{"compound": "TiCrPd14", "space_group": "P4/mmm", "method": "r²SCAN", "electrons per atom (filled shells, Ti 3d)": 2.6, "band centre from the Fermi level (filled shells, Ti 3d) [eV]": -2.66, "electrons per atom (filled shells, Cr 3d)": 4.8, "band centre from the Fermi level (filled shells, Cr 3d) [eV]": -1.82, "electrons per atom (filled shells, Pd 4d)": 9.3, "band centre from the Fermi level (filled shells, Pd 4d) [eV]": -2.69}
{"compound": "Ti₃CSb", "space_group": "No. 63", "method": "r²SCAN", "electrons per atom (filled shells, Sb 5p)": 3.7, "band centre from the Fermi level (filled shells, Sb 5p) [eV]": -3.95}
{"compound": "La₃AsNS", "space_group": "No. 11", "method": "r2SCAN+rVV10", "electrons per atom (filled shells, La 5d)": 1.7, "band centre from the Fermi level (filled shells, La 5d) [eV]": -2.98, "electrons per atom (filled shells, La 4f)": 0.2, "band centre from the Fermi level (filled shells, La 4f) [eV]": -2.43, "electrons per atom (filled shells, As 4s)": 1.5, "band centre from the Fermi level (filled shells, As 4s) [eV]": -10.34}
{"compound": "SrIn₃Ga₂", "space_group": "No. 71", "method": "r²SCAN", "electrons per atom (filled shells, Ga 4p)": 2.3, "band centre from the Fermi level (filled shells, Ga 4p) [eV]": -3.13}
{"compound": "Nb₅MnRu₆", "space_group": "No. 71", "method": "r²SCAN", "electrons per atom (filled shells, Nb 4d)": 4.0, "band centre from the Fermi level (filled shells, Nb 4d) [eV]": -3.41, "electrons per atom (filled shells, Mn 3d)": 5.5, "band centre from the Fermi level (filled shells, Mn 3d) [eV]": -3.15, "electrons per atom (filled shells, Ru 4d)": 7.3, "band centre from the Fermi level (filled shells, Ru 4d) [eV]": -3.31}
{"compound": "PbAcO2I", "space_group": "P21/m", "method": "r2SCAN+rVV10", "electrons per atom (filled shells, Ac 5f)": 0.5, "band centre from the valence band top (filled shells, Ac 5f) [eV]": -2.18, "electrons per atom (filled shells, O 2p)": 4.7, "band centre from the valence band top (filled shells, O 2p) [eV]": -1.95, "electrons per atom (filled shells, I 5p)": 5.3, "band centre from the valence band top (filled shells, I 5p) [eV]": -1.73}
{"compound": "Sc2CoGeSi", "space_group": "C2/m", "method": "r²SCAN", "electrons per atom (filled shells, Ge 4p)": 3.3, "band centre from the Fermi level (filled shells, Ge 4p) [eV]": -2.89, "electrons per atom (filled shells, Si 3p)": 3.1, "band centre from the Fermi level (filled shells, Si 3p) [eV]": -3.51}
{"compound": "Sr₂Au₄GaSn₃", "space_group": "No. 115", "method": "r²SCAN", "electrons per atom (filled shells, Sn 5s)": 1.6, "band centre from the Fermi level (filled shells, Sn 5s) [eV]": -7.55, "electrons per atom (filled shells, Sn 5p)": 3.2, "band centre from the Fermi level (filled shells, Sn 5p) [eV]": -3.00}
{"compound": "Ca₂CuScO₃Se", "space_group": "No. 129", "method": "r²SCAN", "electrons per atom (filled shells, Cu 3d)": 9.8, "band centre from the valence band top (filled shells, Cu 3d) [eV]": -2.04, "electrons per atom (filled shells, Sc 3d)": 1.4, "band centre from the valence band top (filled shells, Sc 3d) [eV]": -4.38, "electrons per atom (filled shells, O 2p)": 5.2, "band centre from the valence band top (filled shells, O 2p) [eV]": -3.77}
{"compound": "Y₂GaS", "space_group": "No. 63", "method": "r²SCAN", "electrons per atom (filled shells, Y 4d)": 2.1, "band centre from the Fermi level (filled shells, Y 4d) [eV]": -2.65, "electrons per atom (filled shells, Ga 4s)": 1.1, "band centre from the Fermi level (filled shells, Ga 4s) [eV]": -6.28, "electrons per atom (filled shells, Ga 4p)": 2.4, "band centre from the Fermi level (filled shells, Ga 4p) [eV]": -1.91}
{"compound": "Y₂Pd₃Ge₂", "space_group": "No. 12", "method": "r²SCAN", "electrons per atom (filled shells, Y 4d)": 2.0, "band centre from the Fermi level (filled shells, Y 4d) [eV]": -2.39, "electrons per atom (filled shells, Pd 4d)": 9.3, "band centre from the Fermi level (filled shells, Pd 4d) [eV]": -3.32, "electrons per atom (filled shells, Ge 4s)": 1.4, "band centre from the Fermi level (filled shells, Ge 4s) [eV]": -9.00}
{"compound": "KNa₂CuBr₄", "space_group": "No. 63", "method": "r2SCAN+rVV10", "electrons per atom (filled shells, K 3p)": 6.0, "band centre from the valence band top (filled shells, K 3p) [eV]": -13.67, "electrons per atom (filled shells, Cu 3d)": 9.9, "band centre from the valence band top (filled shells, Cu 3d) [eV]": -0.67, "electrons per atom (filled shells, Br 4p)": 5.7, "band centre from the valence band top (filled shells, Br 4p) [eV]": -3.01}